Calculated properties

rhombohedral platinum indium selenide (PtIn2Se5) [R-3m, No. 166] / r2SCAN+rVV10 / volume: 25.6 Å³/atom
tetragonal strontium nickel hafnium oxide (SrNiHf2O6) [I4/mmm, No. 139] / r2SCAN+U / volume: 13.8 Å³/atom
cubic silver hexafluorophosphate (AgPF6) [Fm-3m, No. 225] / DFT-r2SCAN / bulk modulus: 31 GPa
tetragonal GaTiSbO6 [P42nm, No. 102] / r2SCAN+rVV10 / density: 5.85 g/cm³ / energy above competing phases: 10 meV/atom / cohesive energy: 5.46 eV/atom
Ta2O5 [I41/amd] / DFT-r2SCAN / energy of formation: -3.09 eV/atom; vs observed: Ta2O5 (phase not stated): formation enthalpy = -486 kcal/mol (298 K)
monoclinic FeNbO2F4 [Pc, No. 7] / r2SCAN+U+rVV10 / energy of formation: -2.86 eV/atom
V2AgAl [P4/nmm] / DFT-r2SCAN / density: 6.50 g/cm³ / cohesive energy: 4.15 eV/atom / states at Fermi level: 0.31 per eV per atom
rhombohedral Ta2Co3Ni intermetallic [R-3m, No. 166], (10-17)-oriented surface / DFT-r2SCAN / work function: 4.18 eV
trigonal GaHfSbO6 [P321, No. 150] / PET-MAD, harmonic, on a structure that the potential relaxed and DFT didn't / lowest optical phonon at Γ (negative if imaginary) by a learned potential: 107 cm⁻¹ / highest phonon at Γ without the LO shift by a learned potential: 772 cm⁻¹ / lowest phonon among the waves that double the cell (negative if imaginary) by a learned potential: 71 cm⁻¹ / most imaginary phonon (negative, or 0 if there is none) by a learned potential: 0 cm⁻¹ / top of the phonon spectrum by a learned potential: 788 cm⁻¹ / mean phonon frequency by a learned potential: 384 cm⁻¹
MnIn2GaO6 [P-6m2] / r2SCAN+U / volume: 11.6 Å³/atom
(001)-oriented monoclinic MnGeTe3 surface [C2/m, No. 12] / DFT-r2SCAN / surface energy: 0.05 J/m2
orthorhombic SbI2Cl [Pnma, No. 62] / r2SCAN+rVV10 / density: 4.46 g/cm³ / energy above competing phases: 42 meV/atom / cohesive energy: 2.32 eV/atom
tetragonal Sc5Pt2Bi intermetallic [I4/mcm, No. 140] / DFT-r2SCAN / bulk modulus: 78 GPa
monoclinic VSI [P21/m, No. 11] / r2SCAN+rVV10 (remark: the magnetic order is undecided) / largest atomic moment: 1.74 μB / magnetisation: 0.30 T / lead of parallel spins over the best other order: 1 meV per magnetic atom
orthorhombic vanadium dioxide (VO2) [Pca21, No. 29], bands: r2scan, kelvin: 600 / r2SCAN+DMFT on the frontier bands at 600 K, paramagnetic / lasting local moment by DMFT on the frontier bands: 1 μB
Ta2Se [P4/nmm], no spin / r2SCAN+rVV10 / energy of formation: -0.54 eV/atom